Q: What does DFT (r2SCAN) give for zirconium nickel hydride (ZrNiH₃) (No. 63)?
A: The ΔH_f is -0.48 eV per atom.

Task: estimate the DFT (r2SCAN) result for yttrium copper silicide (Y₃Cu₂Si₃) (No. 63).
Answer: ΔH_f -0.72 eV per atom

Task: estimate the DFT (r2SCAN) result for V4Mo4Cr (I4/mmm).
Answer: ΔH_f -0.07 eV per atom

Q: What does DFT (r2SCAN) give for Sr₅(PO₄)₃Br (No. 176)?
A: The ΔH_f is -3.13 eV per atom.

Q: What does DFT (r2SCAN) give for intermetallic NdCdTl (No. 194)?
A: The ΔH_f is -0.43 eV per atom.

Task: estimate the r2SCAN+rVV10 result for NiRhTe4 (C2/m).
Answer: ΔH_f -0.35 eV per atom

Task: estimate the DFT (r2SCAN) result for TiNb3Al4 (Pmn21).
Answer: ΔH_f -0.31 eV per atom

Task: estimate the DFT (r2SCAN) result for hafnium zinc germanide (HfZn₂Ge) (No. 123).
Answer: ΔH_f -0.31 eV per atom